{"formula": "YAgSe2", "sg": "P-421m", "xc": "PET-OMat-S+D3(BJ) (machine-learned potential)", "elastic tensor component C44 [GPa]": 29.80, "ν_VRH": 0.278, "polycrystalline P-wave velocity [km/s]": 3.840, "aggregate shear-wave velocity VS [km/s]": 2.130, "θD from the mean sound velocity [K]": 246.7}
{"formula": "Fe4CoPd3", "sg": "P4/mmm", "xc": "PET-OMat-S (machine-learned potential)", "elastic tensor component C44 [GPa]": 92.72, "ν_VRH": 0.319, "polycrystalline P-wave velocity [km/s]": 5.037, "aggregate shear-wave velocity VS [km/s]": 2.595, "θD from the mean sound velocity [K]": 365.7}